{"compound": "amorphous SiOCN with 11 at.% H (Si40O40N18C10H14 model)", "system": "one N2 molecule, lowest-energy site in one cell, centered 2.97 Å from the nearest atom of the pristine glass, shortest contact N–H 2.47 Å", "method": "r²SCAN on r²SCAN+rVV10 geometries", "remark": "not checked against measurements; the glass is a bond-switching model; for the intact gas, which may also react with the glass", "ΔE_sol (free gas → dissolved state, negative if exothermic) [eV]": -0.07}